Simulation summary

[r²SCAN+rVV10] Ge4Te3Se [P2/c] (remark: has imaginary modes): largest imaginary phonon frequency = -96 cm⁻¹, frequency of the highest phonon mode = 191 cm⁻¹
[r2SCAN] η-Ta2N3 (remark: has imaginary modes): largest imaginary phonon frequency = -117 cm⁻¹, frequency of the highest phonon mode = 793 cm⁻¹
[r2SCAN] Na2W4O13 (sodium tetratungstate) [C2/m] (remark: has imaginary modes): largest imaginary phonon frequency = -138 cm⁻¹, frequency of the highest phonon mode = 1025 cm⁻¹, highest longitudinal-optic mode frequency at the Brillouin zone centre = 984 cm⁻¹
[r2SCAN] La3NbO7 [Cmcm] (remark: has imaginary modes): largest imaginary phonon frequency = -61 cm⁻¹, frequency of the highest phonon mode = 809 cm⁻¹
[r2SCAN] CdZrF6 [Fm-3m] (remark: has imaginary modes): largest imaginary phonon frequency = -19 cm⁻¹, frequency of the highest phonon mode = 645 cm⁻¹
[r2SCAN] URb2F8 [Imm2] (remark: has imaginary modes): largest imaginary phonon frequency = -37 cm⁻¹, frequency of the highest phonon mode = 580 cm⁻¹
[r²SCAN+rVV10] Ba5P3H [P63/mcm] (remark: has imaginary modes): largest imaginary phonon frequency = -23 cm⁻¹, frequency of the highest phonon mode = 644 cm⁻¹
[r2SCAN] Ba2TeO5 [C2/c] (remark: has imaginary modes): largest imaginary phonon frequency = -14 cm⁻¹, frequency of the highest phonon mode = 737 cm⁻¹, highest longitudinal-optic mode frequency at the Brillouin zone centre = 737 cm⁻¹